Simulation summary

ordered Ba0.5Sr0.5HfO3 in R3 (shear strain of +2.25% between the [0001] and [11-20] directions) was studied in DFT-PBEsol, where its energy relative to the unstrained cell equals 1.029 meV/atom and its shear stress equals 0.969 GPa. CoNiIn2 in P4/mmm was studied in PET-OMat-S (machine-learned potential), where its elastic constant C44 equals 63.00 GPa, its Poisson's ratio (Hill average) equals 0.350, its longitudinal speed of sound in a polycrystal equals 4.224 km/s, its transverse speed of sound in a polycrystal equals 2.031 km/s and its elastic Debye temperature equals 272.8 K.